At the r2SCAN+rVV10 level, Co8Pt(301) (I4/mmm) shows a surface energy of 2.52 J/m2. According to r²SCAN, Nd2Nb3Si4(30-2) (P21/c) has a surface energy of 1.84 J/m2. According to r²SCAN, cubic perovskite SrNiO3(221) has a surface energy of 0.95 J/m2. According to r²SCAN, ZrPd5Si(101) (P4/mmm) has a surface energy of 1.75 J/m2. According to r²SCAN, the (112) surface of Pt5CdSi (P4/mmm) has a surface energy of 1.56 J/m2. According to r²SCAN, TlAg16Ga7B8Se32(110) (I-4) has a surface energy of 0.28 J/m2. At the r²SCAN level, TbFeAl(100) (Amm2) shows a surface energy of 1.40 J/m2. According to r2SCAN+U+rVV10, NiWO4(11-1) (P21/c) has a surface energy of 0.72 J/m2. At the r2SCAN+rVV10 level, Ge3Se4(20-1) (C2/m) shows a surface energy of 0.27 J/m2. According to r²SCAN, Sc2RuAl3(21-30) (P63/mmc) has a surface energy of 1.62 J/m2. According to r²SCAN, Ti5NbC3(11-1) (C2/m) has a surface energy of 2.85 J/m2. At the r2SCAN+rVV10 level, the (213) surface of AgCu2AsTe4 (I-42m) shows a surface energy of 0.46 J/m2. At the r²SCAN level, ThNi5Si3(010) (Cmcm) (non-spin-polarized) shows a surface energy of 2.01 J/m2. At the r²SCAN level, the (210) surface of LaY17Bi6O36 (P1) (remark: may be polar) shows a surface energy of 1.09 J/m2. According to r²SCAN, A15 Nb3Os(211) has a surface energy of 2.92 J/m2. According to r2SCAN+rVV10, Sr3Rh2Sb3(010) (Cmcm) has a surface energy of 0.60 J/m2. At the r²SCAN level, Hf2Ni6Pt(11-1) (C2/m) (non-spin-polarized) shows a surface energy of 2.32 J/m2. At the r²SCAN level, Sr5Al3F19(101) (I4/m) (remark: perhaps lowered by a distortion) shows a surface energy of 0.59 J/m2. At the r²SCAN level, Ta2VOs(111) (Fm-3m) shows a surface energy of 2.91 J/m2. According to r²SCAN, CeCoAl(20-1) (C2/m) (non-spin-polarized) has a surface energy of 1.27 J/m2. At the r²SCAN level, Ca2MgCu2(111) (C2/c) shows a surface energy of 0.81 J/m2. At the r²SCAN level, V6CoNi(111) (Pm-3) (non-spin-polarized) shows a surface energy of 3.18 J/m2. According to RPBE, the (111) surface of RhIn3 (P42/mnm) has a surface energy of 0.55 J/m2. At the r²SCAN level, Ca2Au6Ge3(30-31) (P-62m) shows a surface energy of 0.81 J/m2.